First-principles data

compound  space group  system  functional  result
Y2C3N6  C2/m, monoclinic  +2.4% biaxial strain parallel to (001)  r2SCAN  lowest ω_opt(Γ) (< 0 if imaginary) 103.0 cm⁻¹; average high-frequency dielectric constant 4.110; polarization-averaged long-wavelength refractive index 2.027
BaAs2  P2_1/m, monoclinic  cell parameters taken from CaAs2  MACE-MPA-0 (machine-learned potential)  lowest ω_opt(Γ) (< 0 if imaginary) 90.47 cm⁻¹
D022 VNi3  I4/mmm, tetragonal  +0.75% biaxial strain parallel to (001)  MEAM (force field)  lowest ω_opt(Γ) (< 0 if imaginary) 151.9 cm⁻¹
Mg6TiO8  Fm-3m, cubic  -  r2SCAN  lowest ω_opt(Γ) (< 0 if imaginary) 195.8 cm⁻¹; average high-frequency dielectric constant 3.306; polarization-averaged long-wavelength refractive index 1.818; birefringence (n_e − n_o) 0.000
Au3InSnBi  R3, rhombohedral  [11-20]–[1-100] shear strain: +3.6%  r2SCAN  lowest ω_opt(Γ) (< 0 if imaginary) 34.83 cm⁻¹
RaSnF6  R-3, rhombohedral  -  r2SCAN+D3(BJ)  lowest ω_opt(Γ) (< 0 if imaginary) 89.60 cm⁻¹; average high-frequency dielectric constant 2.342; polarization-averaged long-wavelength refractive index 1.530; birefringence (n_e − n_o) 0.029
MgNb2B6  P6/mmm, hexagonal  -  BEEF-vdW  lowest ω_opt(Γ) (< 0 if imaginary) 237.7 cm⁻¹
Cd2Al2Se5  P-3m1, trigonal  cell parameters taken from Mg2Al2Se5  PBEsol+D3(BJ)  lowest ω_opt(Γ) (< 0 if imaginary) 25.63 cm⁻¹